Simulation summary

the gas-phase reaction Ni(MeCp)(allyl) → Ni(MeCp) + allyl / a collision-limit estimate on PBE0-D3(BJ) (remark: not checked against measurements) / upper-limit estimate of log10(k∞ / s⁻¹) at T = 200 °C: -12.4 / upper-limit estimate of log10(k∞ / s⁻¹) at T = 300 °C: -6.7 / upper-limit estimate of log10(k∞ / s⁻¹) at T = 400 °C: -2.8
SiH₂Cl* → SiHCl* + H* step on the Si-terminated RhSi(011) slab (MnP prototype, axes b < a < c) / harmonic transition-state theory on optB88-vdW//rev-vdW-DF2 (remark: the same calculation in rev-vdW-DF2 missed its lab check on barriers) / log10(k1/s⁻¹), forward step, T = 200 °C: 9.6 / log10(k1/s⁻¹), forward step, T = 300 °C: 10.3 / log10(k1/s⁻¹), forward step, T = 400 °C: 10.8 / log10 of the backward rate constant in site⁻¹ s⁻¹ at 300 °C and unit coverages: 8.8
gas-phase dissociative ionization e⁻ + HfMeCl3 → HfMeCl2 + Cl⁺ + 2 e⁻ / r2SCAN-D4//ωB97X-D3(BJ) (remark: not checked against measurements) / reaction threshold energy from thermochemistry at 0 K: 18.46 eV
amorphous HfO₂ with 6.7×10¹⁴ OH/cm², reaction O-H* + HfCl4 → O-HfCl3* + HCl at a full inhibitor layer of ethanethiol (bound by EtSH + OH* → C2H5S* + H2O; 3.3 per nm²), less one molecule per cell,, in-plane cell area 1.19 nm² / r2SCAN+rVV10 (remark: one patch of a glass that a learned potential made) / H–Cl distance of the forming or breaking bond in the activated complex: 1.31 Å / Hf–O distance of the forming or breaking bond in the activated complex: 1.93 Å / reacting oxygen–hydrogen distance at the transition state, shortest of 3: 0.97 Å / reacting oxygen–hydrogen distance at the transition state, longest of 3: 2.46 Å / Hf–Cl distance of the forming or breaking bond in the activated complex: 2.83 Å
reaction Ru(EtCp)(dmpd)* → Ru(cyclo[C(CHCH3)CHCHCHCH])(dmpd)* + H* on Ru(0001) precovered with 5.0 O per nm², 1.59 nm² cell, dmpd: 2,4-dimethylpentadienyl / rev-vdW-DF2 (remark: this method missed its lab check on clean surfaces' barriers; the barrier may be too high, as the path starts above the reactants' lowest state; any barrier to entering the layer is left out) / energy of the activated complex relative to the reactant in the gas phase: -0.84 eV
isolated neutral F–Tl atom pair, lowest electronic state found, relative to the separated-atom limit / scalar-relativistic r2SCAN (remark: not checked against measurements) / E_int at R = 0.25 Å: 7058.7 eV / E_int at R = 0.3 Å: 4543.8 eV / E_int at R = 0.35 Å: 3061.7 eV / E_int at R = 0.4 Å: 2146.6 eV / E_int at R = 0.45 Å: 1545.7 eV / E_int at R = 0.5 Å: 1131.5 eV
zero-bias MIM junction of FE Hf₀.₅Zr₀.₅O₂(001) (Pca2_1) with W(111) on both sides, monodomain ferroelectric 8 cation layers thick, bcc W strained to be commensurate with it, ordered cation sublattice, sharp interfaces, zero of polarization at cubic fluorite / r2SCAN+rVV10 (remark: this method missed its lab check; the electrode is strained by up to 6.7%; includes any change in the interface's bonding) / electron barrier with polarization pointing away from the electrode minus that with it pointing toward the electrode: -0.61 eV / change in electron barrier height on polarisation reversal (away from the electrode minus towards it, rescaled to a thick film): -0.52 eV / effective interfacial screening length: -0.042 Å
non-crystalline InGaZnO₄ formed by cooling at 270 kelvin per picosecond, O atom (bonded to 2 In and 1 Zn; 3.11 Å from the defect) at an O vacancy holding one H (charge +1; as H on metal; the missing O was bonded to 2 In and 1 Zn; nearest metals Zn at 1.9 Å, In at 2.1 Å, In at 2.3 Å, Ga at 3.2 Å and Ga at 3.3 Å) / DFT (r2SCAN) (remark: such values missed their lab check; a learned potential made the glass) / ¹⁷O quadrupolar coupling constant C_Q: 5.91 MHz / electric field gradient asymmetry parameter: 0.61
the aqueous cleavage of the Si-N bond of Si(NH2)3-NHSiH3 (a cluster model of silicon nitride) by acid hydrolysis with H3O⁺, 3 further explicit waters, etchant at 1 mol/L, associative path / ωB97M-V/C-PCM//B3LYP-D4 (remark: this method missed its lab check) / reactant-complex free energy at 25 °C, referenced to the free reactants: -28.1 kJ mol⁻¹ / free energy of the Si–O bond-forming transition state TS1 relative to the isolated reactants at 25 °C: -9.9 kJ mol⁻¹ / ΔG for forming the first intermediate, an adduct, from the separate reactants at 25 °C: -22.5 kJ mol⁻¹ / free energy at 25 °C of the second activated complex (3 hydrogen transfers) relative to the sum of the individual reactant free energies: 1.7 kJ mol⁻¹ / Gibbs free energy of the second intermediate (adduct) relative to the separated reactants at 25 °C: -76.1 kJ mol⁻¹ / Gibbs energy ΔG of transition state 3 (silicon–oxygen bond formation) at 25 °C with respect to the reactants at infinite separation: -21.5 kJ mol⁻¹
amorphous indium gallium zinc oxide with an atomic ratio of In:Ga:Zn = 2:2:1, O atom (bonded to 1 In, 1 Ga and 1 Zn at 1.85 to 2.15 Å), defect-free quenched configuration #4 / r2SCAN with semicore states (remark: such values missed their lab check; a learned potential made the glass) / ¹⁷O quadrupolar coupling constant C_Q: 4.10 MHz
zinc-blende GaP in F-43m, Tc on Ga's site, net spin 0 μB at charge 0 and 1 μB at charge -1 / HISS (remark: such values missed their lab check) / relaxation energy in charge state 0, from the equilibrium geometry of charge state -1: 0.20 eV / Huang–Rhys S of the final charge state 0 after a vertical transition at the geometry of charge state -1: 9.5 / effective vibrational quantum ħΩ at charge 0 along the generalized coordinate Q between charge states 0 and -1: 20 meV / relaxation energy in charge state -1, from the equilibrium geometry of charge state 0: 0.20 eV / Huang–Rhys S of the final charge state -1 after a vertical transition at the geometry of charge state 0: 9.4 / effective vibrational quantum ħΩ at charge -1 along the generalized coordinate Q between charge states 0 and -1: 19 meV
amorphous Si₂N₂O terminated with 1.7 NH₂, 3.4 OH and 3.4 NH groups per nm², etch step (*NH)2(*O)SiF + HF(g) + H2O(g) → (*NH)2SiF2 + *OH + H2O(g) (HF breaking the Si-O back bond, with H2O as the proton's relay), initial-state bond distances at the Si site: 1.59 Å to F, 1.64 Å to O, 1.69 and 1.71 Å to N, with the 1.64 Å bond breaking, surface cell of 1.18 nm² / HSE06-D3(BJ)//r2SCAN+rVV10 (remark: not checked against measurements; its edge-sharing tetrahedra may be unusually reactive; one patch of a glass that a learned potential made; one site of one small amorphous model; the surface is metastable, as it has a lower form) / energy of reaction for infinitely separated reactants and products: -0.70 eV / ΔE_rxn from isolated reactants to adsorbed products (before desorption): -1.21 eV / desorption energy of the gas-phase product: 0.51 eV